Simulation summary

binary-encounter-Bethe (BEB) theory on Hartree-Fock orbitals with an ωB97M-V threshold gives gaseous CuF2 (name: copper difluoride) (remark: not checked against measurements; Hartree-Fock's electronic state may differ from DFT's) an electron-impact ionisation rate coefficient for Maxwellian electrons at kT = 2 eV of 1.9e-17 m³/s, an electron-impact ionisation rate coefficient for Maxwellian electrons at kT = 3 eV of 2.7e-16 m³/s, an electron-impact ionisation rate coefficient for Maxwellian electrons at kT = 5 eV of 2.8e-15 m³/s and an electron-impact ionisation rate coefficient for Maxwellian electrons at kT = 10 eV of 2.1e-14 m³/s. HSE predicts that interstitial Ru in ferroelectric LiNbO3 in R3c (with the pure elements as reservoirs) (remark: a lower state may be missing; an unsure finite-size correction; a hybrid suits this metal reservoir poorly; not checked against measurements) has a formation energy in the +6 charge state with the Fermi level at the valence band maximum of -12.57 eV. HSE gives the B–Li complex (B_Si–Li_i) in diamond cubic silicon (global-minimum configuration found for each charge state) a lowest principal elastic dipole moment at charge 0 (positive sign: defect expands the lattice) of -8.6 eV, an intermediate principal elastic dipole component, charge 0 (sign convention: positive = expansive) of -6.5 eV and a largest principal value of the elastic dipole tensor in charge state 0 (positive for lattice expansion) of -6.5 eV. HSE06 on r2SCAN geometries predicts that a Ga atom (bonded to 4 O; 3.99 Å from the defect) at interstitial H (charge -1; as H on metal; nearest metals In at 1.7 Å, Ga at 1.9 Å, Ga at 2.9 Å, In at 3.4 Å and In at 3.5 Å) in amorphous InGaZnO4 (a-InGaZnO4) (remark: such values missed their lab check; a learned potential made the glass; usually not the lowest form at this charge) has a ⁷¹Ga quadrupolar coupling constant C_Q of 9.7 MHz. HISS gives interstitial Ni in wurtzite GaN in P63mc (net spin 2 μB at charge +2 and 1 μB at charge +1) (remark: such values missed their lab check) a vertical optical emission energy, conduction band to defect, charge +2 before capture of 1.64 eV, a vertical photoionisation energy for electron release from charge state +1 of 3.59 eV, an E_em^vert (h⁺ capture, initial q = +1) of 0.47 eV and an optical ionization energy (vertical) for hole detrapping from charge +2 of 2.42 eV. TASK on r2SCAN+rVV10 geometries gives tetragonal (P4mm) BaTiO3(001) sandwiched between SrO-terminated SrRuO3(001) electrodes under short-circuit conditions (t_FE = 17 cation layers, TiO2-terminated, film strain ε_xx = ε_yy = -3%, cubic perovskite SrRuO3 strained to the FE lattice, sharp interfaces, single domain) (remark: the same calculation in r2SCAN+rVV10 missed its lab check; sensitive to spin; carriers spilled into the film in r2SCAN+rVV10, so barriers and fields reflect a pinned band edge, not the interface; includes any change in the interface's bonding) a ΔΦ_B for electrons (P away from electrode − P toward electrode) of 1.61 eV. transition-state theory on rev-vdW-DF2//r2SCAN+rVV10 predicts that the reaction MoO2Cl2 → MoO2Cl* + Cl* at a full inhibitor layer of 1,2,4-triazole (bound by triazole → C2H2N3* + ½ H2; 5.6 per nm²), less one molecule per cell, on clean TiN (100) facet (1.78 nm² surface unit cell, gas-phase pressure of 10 Pa) (remark: not checked against measurements; its electronic state is in doubt; the product can fall back, so it assumes a further step that takes 1 s; with estimated vibrations) has a log10(net TOF / s⁻¹) at 250 °C, without competing reactions of 0.5, a log10(net TOF / s⁻¹) at 400 °C, without competing reactions of -2.8 and a log10(net TOF / s⁻¹) at 550 °C, without competing reactions of -4.9. a collision-limit estimate on r2SCAN-D4//PBE0-D3(BJ) predicts that the gas-phase reaction Fe(Me-amd)2 → Fe(Me-amd) + Me-amd (Me-amd: N,N'-dimethylacetamidinato) (remark: not checked against measurements; a ground state's spin is unsure) has a log10 of an upper bound on the high-pressure rate constant in s⁻¹ at 200 °C of -22.3, a log10 of an upper bound on the high-pressure rate constant in s⁻¹ at 300 °C of -15.0 and a log10 of an upper bound on the high-pressure rate constant in s⁻¹ at 400 °C of -9.9. r²SCAN predicts that a C dangling bond back-bonded to three Si atoms near the interface of SiO2 on the polar (0001) and (000-1) faces of 4H-SiC (0.8 Å into the 4H-SiC from interface 2, the C face, (000-1), of 4H-SiC against SiO2, total charge 0, reaction: C-F + H2O → C-OH + HF) (remark: one path at one site in one model; an end point may not be fully relaxed; the reactants have a lower arrangement; not checked against measurements) has an IS energy vs. isolated neutral passivated site + H2O(g) of -0.17 eV. DFT-LDA predicts that polar orthorhombic (Pca21) HfO2 with Ba on 9.38% of the cation sites and compensating vacancies on 4.69% of the O sites (stress-free, one quasi-random Hf29Ba3O61 cell, lowest unconstrained path found for polarization reversal in 32 formula units) (remark: not checked against measurements; a more distorted form of the stress-free polar phase is lower) has a ferroelectric switching barrier of 4.3 meV per formula unit. transition-state theory on rev-vdW-DF2//r2SCAN+rVV10 gives the reaction RuCpEt(CO)2 → C9H9O2Ru* + H* (by C-H scission; RuCpEt(CO)2 = dicarbonyl(cyclopentadienyl)(ethyl)ruthenium) at a full inhibitor layer of aniline (bound by aniline → C6H6N* + ½ H2; 1.9 per nm²) on clean Ru(0001) surface (1.57 nm² surface unit cell, gas-phase pressure of 10 Pa) (remark: not checked against measurements; a higher saddle may lie on the way; an unconfirmed saddle; with estimated vibrations) an Arrhenius activation energy of the reaction from the adsorbed state at 250 °C of 0.38 eV, a log10 of the forward rate constant from the adsorbed state (s⁻¹) at 250 °C of 9.3, a log10(k_−1/s⁻¹) for the reverse step at 250 °C of 7.2 and a log10 of the reaction probability per surface collision at 250 °C of 0.0. r2SCAN+rVV10 gives N2H4 adsorbed on bare C54-TiSi2(001) (coverage 0.64 per nm², intact) (remark: not checked against measurements; the thin slab distorts; the surface is metastable, as it has a lower form) an adsorption energy (negative if bound) of -1.49 eV. vdW-DF2 predicts that the SiF2 adsorption complex on clean Ir(111) (molecular adsorption, coverage 0.98 nm⁻²) (remark: the same calculation in r2SCAN+rVV10 missed its lab check) has an adsorption energy (negative if bound) of -2.27 eV. LDA on r2SCAN+rVV10 geometries gives a shorted capacitor of wurtzite ZnO (0001) between Rh(111) electrodes (8 cation planes thick, fcc Rh strained to fit the film, abrupt single-domain model) (remark: not checked against measurements; carriers spilled into the film in r2SCAN+rVV10, so barriers and fields reflect a pinned band edge, not the interface) an out-of-plane E-field in the film (negative if depolarizing) of 3.6 MV/cm. rev-vdW-DF2 predicts that the reaction Me-amd* → CH3NC(CH3)NCH2* + H* on Al/Co-terminated CoAl(110) (Me-amd: N,N'-dimethylacetamidinate) (remark: not checked against measurements) has a Δ_rE for separately adsorbed species of -0.44 eV. r2SCAN+rVV10 gives Yb replacing Al at the 180° (11-20) DW in wurtzite-phase AlN (armchair inversion domain boundary, charge state 0, one defect per 107 Å² of wall area) (remark: not checked against measurements) a binding energy of the defect to the domain wall, positive for attraction of 0.028 eV and a defect energy offset between the two domains, magnitude of 0.000 eV. GGA-PBEsol gives the A-type step on the (111) surface of nickel disilicide (fluorite structure, unreconstructed, full Si-Ni-Si trilayer termination, single-layer step on vicinal (223), terrace width 15.4 Å, second most stable edge in PBEsol at midpoint chemical potentials, lowest-coordinated edge atom 5-fold Si, 1 excess Si per period relative to bulk and terraces, for the 7-fold coordinated Si atom (2.80 Å cutoff)) an outward relaxation perpendicular to the vicinal surface relative to the bulk-terminated position of -0.01 angstrom and an average relative bond-length change Δd/d_bulk of -1.3 %. DLPNO-CCSD(T)/CBS//B3LYP-D4 plus ωB97M-V/SMD solvation gives the aqueous-phase attack of the HF2⁻ ion that cleaves the Si–N bond of SiF3-NHSiH3 (a cluster representing silicon nitride) (no further explicit waters, etchant at 1 mol/L, associative path) (remark: this method missed its lab check; the change with temperature is unreliable; with so few waters the separated reactants lie too high, so the etchant seems too reactive; ωB97M-V's Si-N barriers are far below those from measured etch rates) a log10 of the pseudo-first-order Eyring rate constant per bond in s⁻¹ at 80 °C and 1 mol/L etchant of 5.9. ωB97X-D3(BJ) gives gaseous VH2⁻ (quintet, anion of: vanadium dihydride) a q_Hirshfeld(V) of -0.38 e, a Hirshfeld charge on each H atom of -0.31 e, a Hirshfeld N_α − N_β for the V atom of 3.89 and a Hirshfeld spin population on each H atom of 0.06. HISS predicts that a vacancy of Hf in HfSiO4 in I41/amd (net spin 1 μB at charge -3 and 0 μB at charge -4) (remark: one charge is never the lowest (negative U); this method missed its lab check) has a (-3/-4) CTL above the VBM of 2.61 eV and a (-3/-4) CTL below the CBM of 5.59 eV. r²SCAN predicts that an O atom (bonded to 1 In, 1 Ga and 2 Zn; 3.41 Å from the defect) at an O vacancy holding one H (charge +1; as H on metal; the missing O was bonded to 2 In and 2 Zn; nearest metals Zn at 2.0 Å, In at 2.2 Å, Zn at 2.2 Å, In at 2.3 Å and Ga at 3.7 Å) in non-crystalline In–Ga–Zn oxide with [In]:[Ga]:[Zn] = 5:1:6 (remark: not checked against measurements; a learned potential made the glass; without the cell's charged background, about 0.2 eV higher per unit of positive charge; with the core hole its sign may differ) has an O 1s binding energy shift without final-state effects, relative to the O average in the defect-free film of 0.53 eV and a ΔE_B(O 1s, initial state) with respect to the same site in the defect-free cell of -0.02 eV. HSE predicts that interstitial H in β-Si3N4 in P63/m (in its lowest form at each charge) (remark: not checked against measurements) has a relaxation volume in charge state -1 with the Fermi level at the valence band maximum of 4.2 Å^3, a charge-state -1 relaxation volume, Fermi level pinned to the conduction band edge of 2.0 Å^3, a strain derivative of the defect formation energy, dE_f/dε, for biaxial tension in the (001) plane, q = -1, E_F at the VBM of -156 meV/%, a strain sensitivity of the defect formation energy under [100] uniaxial tensile stress, signed minimum over orientations (q = -1, Fermi level at VBM) of -98 meV/% and a strain coefficient of the formation energy (tension positive) for uniaxial loading along [100] with free lateral relaxation, most positive over orientations, charge -1, Fermi level at E_V of -18 meV/%. GGA-PBEsol predicts that the band of the O-H stretch of hydrogen-bonded OH bonded to Si (the higher in wavenumber of 2 such; one mode per cell) at the reacting site before the step O-H* + SiMe3(NMe2) → O-SiMe2(NMe2)* + CH4 on amorphous SiO2 with 4.1 OH per nm² (1.5 nm² cell) (remark: not checked against measurements; one small patch, and a learned potential made the glass) has an IR intensity per cell with the field normal to the surface of 12 km/mol. ωB97M-V//ωB97X-D3(BJ) predicts that the gas-phase dissociation InMe(OtBu)⁺ → In(OtBu) + CH3⁺ (remark: not checked against measurements) has an energy change on dissociation at 0 K of 4.12 eV.